DFT results

- clean GaP(110) surface, etch step (*P)2(*PBr)GaBr → the surface without it + GaBr(g) (GaBr leaving; once the site has reacted with 1 Br2), cell area 1.25 nm²: RPBE//r2SCAN+rVV10 (remark: not checked against measurements) overall reaction energy to the desorbed products 1.74 eV, energy change on desorption of the gaseous product 0.58 eV
- reaction Al(CH3)3* → Al(CH3)2* + CH3* on Al-terminated γ-TiAl(110) precovered with 3.7 CH3CH(CH3)O per nm², A = 1.37 nm²: optB88-vdW//rev-vdW-DF2 (remark: this method puts whole depositions too far uphill; an adsorbed state may be short-lived; it may split as it lands; the layer rearranges into a higher form than its reference, and a lower one may exist; the search may have missed a lower arrangement of the layer) reaction energy E_rxn, non-interacting separate adsorbates -0.93 eV
- the reaction NiCpN* → NiN* + (Cp)* on Al-terminated NiAl(100): optB88-vdW//rev-vdW-DF2 (remark: this method puts whole depositions too far uphill) reaction energy E_rxn, non-interacting separate adsorbates -0.29 eV
- elementary step AlH(CH3)2* → Al(CH3)2* + H* on IrAl(110) (Al/Ir termination, Cl precoverage 7.8 nm⁻²), A = 1.02 nm²: r2SCAN+rVV10//rev-vdW-DF2 (remark: this method puts whole depositions too far uphill; an adsorbed state may be short-lived; it may split as it lands) reaction energy E_rxn, non-interacting separate adsorbates -0.82 eV
- the reaction NH2* → NH* + H* on Si-terminated tetragonal WSi2(112) precovered with 14.5 Si per nm², 1.24 nm² cell: RPBE//rev-vdW-DF2 (remark: not checked against measurements; the surface itself rearranges; an adsorbed state may be short-lived; the search may have missed a lower arrangement of the layer) reaction energy E_rxn, non-interacting separate adsorbates -0.58 eV
- the reaction MeCpH* → (MeCp)* + H* on Si-terminated ZrSi2(021) (axes c < a < b), MeCpH: 1-methylcyclopentadiene: optB88-vdW//rev-vdW-DF2 (remark: not checked against measurements) reaction energy E_rxn, non-interacting separate adsorbates -0.18 eV
- dissociation of adsorbed RuCl(CO)2 into adsorbed Ru(CO)2 and Cl on the Al/Ru-terminated RuAl(110) surface: rev-vdW-DF2 (remark: this method puts whole depositions too far uphill) reaction energy E_rxn, non-interacting separate adsorbates -0.02 eV
- formation of CH2* and O* from HCHO* on the Ru(0001) slab with Cp preadsorbed at a surface density of 1.9 nm⁻², A = 1.59 nm²: rev-vdW-DF2 (remark: not checked against measurements) reaction energy E_rxn, non-interacting separate adsorbates -0.98 eV
- TaN(10-11) surface reaction Ta(CH3)2* → Ta(CH2)(CH3)* + H* (ε phase, N-terminated slab): rev-vdW-DF2 (remark: this method puts whole depositions too far uphill) reaction energy E_rxn, non-interacting separate adsorbates -0.73 eV
- the reaction SiH3CH3* → CH3* + SiH3* on Si-terminated C54-TiSi2(111) precovered with 8.8 Si per nm², 1.36 nm² cell: RPBE//rev-vdW-DF2 (remark: not checked against measurements) reaction energy E_rxn, non-interacting separate adsorbates -0.55 eV
- reaction CH3C(O)2CHC(CH)O* + O* → CH3C(O)2CHC(C)O* + OH* on the Rh(100) surface: rev-vdW-DF2 (remark: not checked against measurements) reaction energy E_rxn, non-interacting separate adsorbates -0.07 eV
- SiHF(ads) → SiH(ads) + F(ads) on NiSi(010) (Ni/Si termination, b < a < c): r2SCAN+rVV10//rev-vdW-DF2 (remark: not checked against measurements) reaction energy E_rxn, non-interacting separate adsorbates -0.16 eV
- the reaction Al(N(CH3)2)3* + NiCl2* → Al(N(CH3)2)3Cl* + NiCl* on Al-terminated Ni2Al3(10-11): r2SCAN+rVV10//rev-vdW-DF2 (remark: this method puts whole depositions too far uphill) reaction energy E_rxn, non-interacting separate adsorbates 0.12 eV
- the reaction Si3H8* → SiH3SiHSiH3* + H* on Ni-terminated δ-Ni2Si(100) (axes b < a < c) precovered with 5.7 Cl per nm², 1.05 nm² cell: optB88-vdW//rev-vdW-DF2 (remark: not checked against measurements; an adsorbed state may be short-lived; it may split as it lands) reaction energy E_rxn, non-interacting separate adsorbates -0.27 eV
- dissociation of adsorbed N2O into adsorbed NO and N on C6H6-precovered Mo(110) (1.7 C6H6 per nm²), A = 1.75 nm²: r2SCAN+rVV10//rev-vdW-DF2 (remark: not checked against measurements; an adsorbed state may be short-lived; it may split as it lands) reaction energy E_rxn, non-interacting separate adsorbates -2.35 eV
- the reaction SiH2I2* → SiH2I* + I* on Si-terminated CoSi2(111) precovered with 2.7 Me-amd per nm², 1.49 nm² cell, Me-amd: N,N'-dimethylacetamidinate: r2SCAN+rVV10//rev-vdW-DF2 (remark: not checked against measurements; the layer rearranges into a lower form than its reference; an adsorbed state may be short-lived; the layer has a lower arrangement that the search missed) reaction energy E_rxn, non-interacting separate adsorbates -1.67 eV
- hydrogenated amorphous silicon carbonitride (SiCN:H) with 21% H (modelled as Si46N32C26H28), reaction Si-N + HCl → Si-Cl + H-N of one molecule with one Si-N bond, at one 1.73 Å bond picked as typical, with the attacked Si bonded to 2 N and 2 C, and the leaving N to 3 Si at angles of 121° and 122° to the bond: r2SCAN+rVV10 (remark: this method missed its lab check on reaction energies; the glass is a bond-switching model; this glass's gap and easiest reactions may be those of defects; the attacked bond doesn't fully break) reaction energy ΔE referenced to the isolated molecule and the bare glass, negative if favorable 1.51 eV
- HCHO(ad) → HCO(ad) + H(ad) on EtCp/Ir(111) (EtCp precoverage 1.9 × 10¹⁴ cm⁻²), A = 1.61 nm²: RPBE//rev-vdW-DF2 (remark: not checked against measurements) reaction energy E_rxn, non-interacting separate adsorbates -1.00 eV
- a-LaAlO3, reaction Al-O + CH3OH → Al-OCH3 + H-O of one molecule with one Al-O bond, one typical scissile bond of 1.81 Å, first coordination shell of the attacked Al: 4 O, of the leaving O: 2 Al, 2 La at 94°, 97° and 158° from the bond: PBE0-D3(BJ) on r2SCAN+rVV10 geometries (remark: the same calculation in r2SCAN+rVV10 missed its lab check on reaction energies; a learned potential made the glass; other bonds change too; the search is unsure in glasses with a metal; the attacked bond doesn't fully break) reaction energy ΔE referenced to the isolated molecule and the bare glass, negative if favorable 1.62 eV
- reaction CuCl* + H* → Cu* + HCl* on Al/Cu-terminated η2-CuAl(001) (axes b < c < a): optB88-vdW//rev-vdW-DF2 (remark: this method puts whole depositions too far uphill) reaction energy E_rxn, non-interacting separate adsorbates 1.96 eV
- SiO2(101) surface (α-cristobalite) bearing 4.9 OH/nm² as single silanols, reaction O-GaEt2* → O-Ga(CH2CH2)* + C2H6 (hydrogen transfer between ligands; following O-H* + GaEt3 → O-GaEt2* + C2H6; the grafted Ga is bonded to one O and one OH of the surface), surface supercell of 1.63 nm²: RPBE//r2SCAN+rVV10 (remark: not checked against measurements) reaction energy ΔEr to the isolated products 1.70 eV
- amorphous Si40C44H60 (SiC:H, [H] = 42 at.%), reaction Si-C + H2S → Si-SH + H-C of one molecule with one Si-C bond, a single bond of length 1.9 Å selected for low TS energy, target Si bound to 4 C, departing C bound to 4 Si at 84°, 104° and 136° from the bond: r2SCAN on r2SCAN+rVV10 geometries (remark: the same calculation in r2SCAN+rVV10 missed its lab check on reaction energies; the glass is a bond-switching model) reaction energy ΔE referenced to the isolated molecule and the bare glass, negative if favorable 0.99 eV
- a-GeSe, reaction Ge-Ge + H2 → Ge-H + H-Ge of one molecule with one Ge-Ge bond, lowest among the bonds of this kind examined: r2SCAN+rVV10 (remark: this method missed its lab check on reaction energies; a learned potential made the glass) reaction energy ΔE referenced to the isolated molecule and the bare glass, negative if favorable 0.21 eV
- dissociation step *CCHCHCO → *CHCHC + *CO on the (111) facet of Pt: r2SCAN+rVV10//rev-vdW-DF2 (remark: not checked against measurements) reaction energy E_rxn, non-interacting separate adsorbates -0.74 eV
- β-Si3N4(0001) with Cl and NH coverages of 6.0 and 6.0 nm⁻², etch step (*N)2(*NH)SiCl + HF(g) + H2O(g) → (*N)2SiClF + *NH2 + H2O(g) (HF breaking the Si-N back bond (to *NH), with H2O as the proton's relay), in-plane cell area of 1.50 nm²: HSE06-D3(BJ)//r2SCAN+rVV10 (remark: not checked against measurements; the path runs on past a lower adduct) overall reaction energy (isolated reactants to isolated products) 1.44 eV, relative energy of the adsorbed product state (separated reactants = 0) 1.22 eV, E_des of the gaseous product 0.21 eV
- Al(CH3)Cl(ads) → Al(CH3)(ads) + Cl(ads) on Al-terminated D023-ZrAl3(110): rev-vdW-DF2 (remark: this method puts whole depositions too far uphill) reaction energy E_rxn, non-interacting separate adsorbates -0.05 eV
- splitting of surface-bound SiCl4 into adsorbed SiCl3 and one chlorine adatom on the silicon-terminated (110) face of Mo3Si precovered with 11.8 nitrogen atoms per square nanometer, A = 1.35 nm²: rev-vdW-DF2 (remark: not checked against measurements; the surface itself rearranges; the layer rearranges into a lower form than its reference; the layer rearranges into a higher form than its reference, and a lower one may exist; the layer has a lower arrangement that the search missed; may include a further rebuilding of the surface) reaction energy E_rxn, non-interacting separate adsorbates -1.79 eV
- the reaction Cu(dmap)2* → Cu(CH3N(CH3)CH2C(CH3)O)(dmap)* + H* on Al-terminated θ-CuAl2(001), dmap: 1-dimethylamino-2-propoxide: rev-vdW-DF2 (remark: this method puts whole depositions too far uphill; a bond is so stretched that an adsorbate may be little more than its pieces) reaction energy E_rxn, non-interacting separate adsorbates 0.27 eV
- sixfold-coordinated site on the α-AlF3 (01-12) surface, ligand transfer F* + TiCl4 → Cl* + TiFCl3, which hands Cl to a top Al atom (originally bonded to 6 F; already with 1 Cl in place of as many F), cell area 1.92 nm²: ωB97M-V//r2SCAN+rVV10 (remark: not checked against measurements; the ligand ends on another atom) overall reaction energy, separated reactants to separated products 0.07 eV
- pristine W(110) surface, etch step CH3F(g) → CH3 (on 3 W) + F (on 1 W) (CH3F breaking its C-F bond), cell area 1.13 nm²: RPBE//r2SCAN+rVV10 (remark: not checked against measurements) product energy with respect to the separated reactants -1.86 eV
- (2×1)-reconstructed Si(100) surface with each dimer atom capped by a single H, etch step (*Si)2(*SiH)SnH + H(g) → (*Si)2SnH2 + *SiH• (H• breaking the Sn-Si dimer bond, from the Sn side; Sn in place of the reacting Si atom), in-plane cell area of 1.18 nm²: rev-vdW-DF2//r2SCAN+rVV10 (remark: not checked against measurements) energy of reaction (infinitely separated reactants to product) -1.03 eV
- SiH2I(ads) → SiHI(ads) + H(ads) on HfSi(210) (Si termination, b < c < a setting): r2SCAN+rVV10//rev-vdW-DF2 (remark: not checked against measurements) reaction energy E_rxn, non-interacting separate adsorbates 0.09 eV